Calculated properties

At the DFT-r2SCAN level, an O atom (bonded to 3 Ga; 2.42 Å from the defect) at an O vacancy with one H 2.9 Å away (charge -1; as H on metal; the missing O was bonded to 3 Ga; the metals nearest to the vacant site are Ga at 1.3 Å, Ga at 1.6 Å, Ga at 2.6 Å, Ga at 3.5 Å and Ga at 3.5 Å) in a-Ga₂O₃ (remark: such values missed their lab check; a learned potential made the glass; metals trap two of the electrons) shows an electric quadrupole coupling constant C_Q of the O-17 nucleus of 5.97 MHz and an EFG asymmetry parameter η of 0.54. According to HSE06 on r2SCAN geometries, an O atom (bonded to 1 Ga and 3 Zn; 3.76 Å from the defect) at interstitial H (charge -1; as a hydroxyl; nearest metals Zn at 2.4 Å, Ga at 2.4 Å, In at 2.6 Å, In at 2.8 Å and Zn at 3.0 Å) in amorphous In-Ga-Zn-O (In:Ga:Zn = 2:1:3) (remark: such values missed their lab check; a learned potential made the glass; metals trap two of the electrons, and in HSE06 such forms are almost never as stable as charge +1) has an electric quadrupole coupling constant C_Q of the O-17 nucleus of 4.46 MHz.